DFT results

## CdHgAsF [R3m]
GGA-PBE results
cell volume per atom: 26.8 Å³/atom